K2Ta3Se6 (0001) [P-62m, hexagonal], a different cut by DFT-PBE → surface energy per unit area 0.6 J m⁻²
ThSi2N2 [P-3m1], (01-12) surface by DFT (r2SCAN) → surface energy per unit area 1.4 J m⁻²
MoN2 (211) [I-42d, tetragonal] by r2SCAN+rVV10 (remark: may be polar) → surface energy per unit area 1.1 J m⁻²
fluorite-type SnO2 (111) by DFT-PBE → surface energy per unit area 0.6 J m⁻²
Sr3Pd2As2 (001) [Immm, orthorhombic] by DFT (r2SCAN) → surface energy per unit area 0.5 J m⁻²
fluorite-type LuH2 [Fm-3m], (331) surface by DFT-PBE → surface energy per unit area 1.1 J m⁻²
CaO2 (001) [I4/mmm, tetragonal] by r2SCAN+rVV10 → surface energy per unit area 0.4 J m⁻²
rock-salt LaO (331) [Fm-3m, cubic] by DFT-PBE → surface energy per unit area 1.0 J m⁻²
B2 LaTe (221) by DFT-PBE → surface energy per unit area 0.6 J m⁻²
CaIr (221) [Pm-3m, cubic] by DFT-PBE → surface energy per unit area 0.3 J m⁻²
NaHf4P5 (001) [C2/m, monoclinic] by DFT (r2SCAN) → surface energy per unit area 0.8 J m⁻²
KPdTe (101) [P4/nmm, tetragonal] by r2SCAN+rVV10 → surface energy per unit area 0.3 J m⁻²
BaCeN2 (0001) [P63/mmc, hexagonal] by r2SCAN+rVV10 (remark: may be polar) → surface energy per unit area 2.2 J m⁻²
Ti3As2S6 (0001) [R-3m, rhombohedral], a different cut by r2SCAN+rVV10 → surface energy per unit area 0.2 J m⁻²
Cs2SnO2 (001) [P-1, triclinic] by r2SCAN+rVV10 → surface energy per unit area 0.2 J m⁻²
RbCu2Si (001) [Cmmm, orthorhombic], a different cut by r2SCAN+rVV10 → surface energy per unit area 0.7 J m⁻²